Compound  Symmetry  System  Method  Remark  Result
the reaction Mo(N(CH3)2)4(g) → Mo(s) + 2 HN(CH3)2(g) + 2 CH3NCH2(g)  -  -  ωB97M(2) with measured sublimation enthalpies  the same calculation in ωB97M-V missed its lab check  reaction enthalpy at 298 K 0.18 eV
the gas-phase dissociative ionization e⁻ + Ca(OH) → Ca⁺ + OH + 2 e⁻  -  -  B2GP-PLYP-D3(BJ)//ωB97X-D3(BJ)  not checked against measurements  thermochemical threshold energy at 0 K 10.01 eV
bare Cu(111) surface  -  reaction Hthd → thd* + H* (by O-H scission; Hthd = 2,2,6,6-tetramethyl-3,5-heptanedione (enol)), cell footprint 1.48 nm²  r²SCAN+rVV10  this method missed its lab check on barriers  activation barrier (from the adsorbed state) 1.04 eV; transition-state energy (relative to the separated reactants) 0.03 eV
isolated neutral Ni–As atom pair  -  state: lowest found, energy reference: free atoms  scalar-relativistic Hartree-Fock  not checked against measurements  interaction energy (2 Å apart) 1.699 eV
gaseous SeMe(iPr)  -  name: isopropyl(methyl)selenium  B2GP-PLYP-D3(BJ)//ωB97X-D3(BJ)  not checked against measurements  adiabatic ionization energy 8.00 eV
hexagonal lanthanum oxide  P3̄m1, no. 164  defect pair of the H interstitial and an O monovacancy, charge -2, spin 3/2, on the O site with 4 La at a mean 2.39 Å, about C3v symmetry, nucleus: O with 4 La at 2.33 to 2.43 Å, 4.65 Å from the atom with the most spin, mean of 6 alike  HSE06  the ground state is unsure  principal ¹⁷O hyperfine value (smallest in size) -0.15 MHz; principal ¹⁷O hyperfine value (middle in size) 0.17 MHz; principal ¹⁷O hyperfine value (largest in size) -1.76 MHz; core-polarization part of the isotropic ¹⁷O hyperfine coupling 0.34 MHz
α-cristobalite SiO₂(101) with single silanols (one OH per surface Si) at 4.9 per nm²  -  reaction O-HfBr3* + H2O → O-HfBr2(OH)* + HBr (co-reactant's ligand exchange; following O-H* + HfBr4 → O-HfBr3* + HBr; the grafted Hf is bonded to one O and one OH of the surface), cell cross-section 1.63 nm² parallel to the surface  transition-state theory on ωB97M-V//r²SCAN+rVV10  r2SCAN+rVV10 missed its lab check on barriers; the products lie above the transition state  log10 of the rate of crossing the barrier in s⁻¹ (from the gas at 1 Torr, per free site, 200 °C) 3.0; log10 of the rate of crossing the barrier in s⁻¹ (from the gas at 1 Torr, per free site, 300 °C) 3.1; log10 of the rate of crossing the barrier in s⁻¹ (from the gas at 1 Torr, per free site, 400 °C) 3.2; log10 of the rate constant of crossing the barrier in s⁻¹ (from the adsorbed state, 100 °C) 1.3; log10 of the rate constant of crossing the barrier in s⁻¹ (from the adsorbed state, 200 °C) 4.0; log10 of the rate constant of crossing the barrier in s⁻¹ (from the adsorbed state, 300 °C) 5.8
CH₃CCH₂(ads) → CH₂CCH₂(ads) + H(ads) on Ni-terminated δ-Ni₂Si(100) (axes b < a < c)  -  -  RPBE//rev-vdW-DF2  not checked against measurements  reaction energy (each species adsorbed separately) 0.43 eV
Sn-doped β-Ga₂O₃ (C2/m, 8.33% of Ga sites substituted, 3.2×10²¹ cm⁻³)  -  neutral impurity under periodic boundary conditions, site surrounded by 6 O, site-symmetry group m (C_s), cell held at the undoped r2SCAN lattice, without spin-orbit coupling  LAK on r²SCAN geometries  not checked against measurements  dopant scattering potential for electrons (rms matrix element times cell volume, between states 0.87 Å⁻¹ apart and 1.74 eV from the band edge) 57 eV Å³
gaseous GaI  -  name: gallium monoiodide  binary-encounter-Bethe (BEB) theory on Hartree-Fock orbitals with an ωB97M-V threshold  not checked against measurements  total electron-impact ionization cross section at 70 eV 8.84 Å²; total electron-impact ionization cross section at 100 eV 8.08 Å²; total electron-impact ionization cross section at 200 eV 5.99 Å²; total electron-impact ionization cross section at 500 eV 3.48 Å²; total electron-impact ionization cross section at 1000 eV 2.14 Å²
the gas-phase reaction ZrCl(OiPr)3 → ZrCl(OiPr)2 + OiPr  -  -  CCSD(T)//PBE0-D3(BJ)  not checked against measurements  bond dissociation enthalpy at 298 K 493.4 kJ/mol
bare Ru(0001) surface  -  reaction Ru(tmm)(CO)3 → Ru(tmm)(CO)2* + CO* (Ru(tmm)(CO)3 = tricarbonyl(trimethylenemethane)ruthenium) at a full inhibitor layer of trimethoxy(propyl)silane (bound by Si(nPr)(OMe)3 → SiC6H15O3* + ½ H2; 1.9 per nm²), less one molecule per cell,, cell footprint 1.57 nm²  rev-vdW-DF2//r²SCAN+rVV10  not checked against measurements; other bonds change too  transition-state energy (relative to the separated reactants) -3.37 eV; shift of the transition-state energy by the inhibitor (inhibited less uninhibited surface, each at its best site) -0.04 eV; reaction energy (from the separated reactants to the adsorbed products) -3.49 eV